DFT results

According to HSE06, K2RuClBr5 (I4mm) has a V/N of 31.5 Å^3/atom.

According to vdW-DF3-opt1, NbAu2 (#139) has an electronic density of states near the Fermi level (within about 0.2 eV) of 0.740 states/eV per atom and an average electron speed at the Fermi level of 3.439 10⁵ m/s.

At the PBEsol level, In4GaSb5 (#160) shows an electronic density of states near the Fermi level (within about 0.2 eV) of 0.045 states/eV per atom, an isotropic shear modulus μ (Hill approximation) of 21.63 GPa, a polycrystalline Young's modulus (Hill) of 55.78 GPa, an elastic constant C11 of 76.09 GPa, an elastic constant C12 of 29.77 GPa and an elastic constant C13 of 25.42 GPa.

According to HISS, NbMo3Ru4 (#187) has a V/N of 14.4 Å^3/atom.

At the r²SCAN level, WRh2Al (#139) shows an electronic density of states near the Fermi level (within about 0.2 eV) of 0.841 states/eV per atom, an average electron speed at the Fermi level of 2.975 10⁵ m/s, a direction-averaged ωp of 4.708 eV, a bare in-plane plasma frequency ωp,ab of 4.984 eV, a Drude plasma frequency for light polarized along c of 4.100 eV and a bulk resistivity × MFP, directional mean of 8.907 10⁻¹⁶ Ω m².

According to HISS+SOC, SrAg2GeS4 (#23) has a calculated electronic band gap of 1.96 eV. Measurements on SrAg2GeS4 (tetragonal) find a band gap of 1.73 eV.

According to SevenNet-l3i5 (machine-learned potential), La2InGa3Al4 (#38) (under uniaxial strain of -1.6% in the [001] direction) has a lowest zone-centre optic mode frequency (negative when imaginary) of 32.23 cm⁻¹.

At the PET-OMAD-S (machine-learned potential) level, CaGa2Se2Te2 (#66) shows a V/N of 27.4 Å^3/atom.